r2SCAN gives orthorhombic CdTa₃ (space group #65) a bulk modulus of 162 GPa.